Computed values

an interstitial H2 molecule in amorphous InGaZnO4 | HSE06 (relaxed in HSE06) (remark: a learned potential made the glass; not checked against measurements) | standard deviation over void-adjacent sites of the lowest single-step barrier for H₂ dissociation into a metal-bound H and a hydroxyl in charge state 0: 0.14 eV | standard deviation of the lowest single-hop H₂ migration barrier over void-adjacent sites in charge state 0: 0.53 eV
interstitial H₂ molecule in 1:1:2 amorphous In-Ga-Zn oxide (ratio In:Ga:Zn) | HSE06 (remark: a learned potential made the glass; not checked against measurements) | standard deviation over void-adjacent sites of the lowest single-step barrier for H₂ dissociation into a metal-bound H and a hydroxyl in charge state 0: 0.08 eV | standard deviation of the lowest single-hop H₂ migration barrier over void-adjacent sites in charge state 0: 0.43 eV
molecular H₂ interstitial defect in amorphous InGaO (In/Ga = 1/5) | HSE06 (relaxed in HSE06) (remark: a learned potential made the glass; not checked against measurements) | standard deviation of the lowest single-hop H₂ migration barrier over void-adjacent sites in charge state 0: 0.36 eV | standard deviation over void-adjacent sites of the lowest single-step barrier for H₂ dissociation into a metal-bound H and a hydroxyl in charge state 0: 0.22 eV
interstitial H₂ molecule in 10:1:1 amorphous In-Ga-Zn oxide (ratio In:Ga:Zn) | HISS (remark: a learned potential made the glass; not checked against measurements) | standard deviation over void-adjacent sites of the lowest single-step barrier for H₂ dissociation into a metal-bound H and a hydroxyl in charge state 0: 0.24 eV | standard deviation of the lowest single-hop H₂ migration barrier over void-adjacent sites in charge state 0: 0.22 eV
molecular H₂ interstitial defect in amorphous GaZnO (Ga/Zn = 1/5) | DD-PBE0 (remark: a learned potential made the glass; not checked against measurements) | standard deviation over void-adjacent sites of the lowest single-step barrier for H₂ dissociation into a metal-bound H and a hydroxyl in charge state 0: 0.22 eV | standard deviation of the lowest single-hop H₂ migration barrier over void-adjacent sites in charge state 0: 0.28 eV